DFT results

DFT (PBE) run on ZrHfCSe (R3m, #160), +2.4% biaxial strain parallel to (0001), zero out-of-plane strain (remark: doubtful: the smearing may have much effect on the result) finished: electronic DOS g(E_F) = 0.229 states/eV per atom
DFT (PBE) run on CsRbFe4As4 (Cmmm), -3.6% biaxial strain in the (100) plane, other dimensions held finished: electronic DOS g(E_F) = 0.790 states/eV per atom, spin polarization P close to the Fermi level = -66.29 %, largest atomic spin magnetic moment = 0.964 μ_B, strain energy = 21.29 meV/atom, ⟨σ_∥⟩ (tension positive) = -4.891 GPa
DFT-LDA run on hcp Ru (P6₃/mmc, #194) (remark: doubtful) finished: electronic DOS g(E_F) = 0.769 states/eV per atom
MS2 run on AlCuNi (P3m1, #156), (10-10) biaxial strain, ε = +3.6% finished: electronic DOS g(E_F) = 0.524 states/eV per atom, mean carrier speed at the Fermi energy = 4.956 10⁵ m/s
DFT-LDA run on TiS₂ (P6₃/mmc, #194), pressure: 4 GPa finished: electronic DOS g(E_F) = 0.315 states/eV per atom
r2SCAN meta-GGA run on ordered TiSi₀.₅Ge₀.₅ (Pmmm, #47) (remark: doubtful) finished: electronic DOS g(E_F) = 0.498 states/eV per atom
DFT-LDA run on GaAlSe₂Te (R3m, #160), same cell size and shape as SbGaSe₂Te finished: electronic DOS g(E_F) = 0.361 states/eV per atom
DFT (PBE) run on ThCr2Si2-type Co₂BaAs₂ finished: electronic DOS g(E_F) = 0.708 states/eV per atom, spin polarization P close to the Fermi level = 25.99 %, largest atomic spin magnetic moment = 0.481 μ_B
DFT (PBEsol) run on δ-TaN (Fm-3m) finished: electronic DOS g(E_F) = 0.409 states/eV per atom, mean carrier speed at the Fermi energy = 9.602 10⁵ m/s
DFT (PBE) run on VMn (Pm-3m), -3% biaxial strain in the (001) plane finished: electronic DOS g(E_F) = 0.350 states/eV per atom, mean carrier speed at the Fermi energy = 5.094 10⁵ m/s, strain energy = 39.02 meV/atom, ⟨σ_∥⟩ (tension positive) = -17.70 GPa
DFT (PBEsol) run on tetragonal Ni₂BaAs₂ finished: electronic DOS g(E_F) = 0.780 states/eV per atom
DFT-LDA run on osbornite (TiN), [001] axis strained uniaxially by -2% finished: electronic DOS g(E_F) = 0.378 states/eV per atom, mean carrier speed at the Fermi energy = 7.659 10⁵ m/s, strain energy = 8.093 meV/atom, tension-positive uniaxial stress = -14.65 GPa
DFT (PBEsol) run on ReWO₆ (P4/mmm, #123), pressure: 6 GPa finished: electronic DOS g(E_F) = 0.161 states/eV per atom
DFT-LDA run on Pd₂Au (P-3m1, #164), same cell size and shape as AuAg₂ finished: electronic DOS g(E_F) = 1.689 states/eV per atom, mean carrier speed at the Fermi energy = 2.536 10⁵ m/s
r2SCAN meta-GGA run on ordered Mo₀.₅W₀.₅Sb (P-3m1, #164) (remark: doubtful) finished: electronic DOS g(E_F) = 0.310 states/eV per atom, mean carrier speed at the Fermi energy = 4.010 10⁵ m/s
r2SCAN+rVV10 run on Mg2LiNi3In2 (P-4m2) finished: electronic DOS g(E_F) = 0.479 states/eV per atom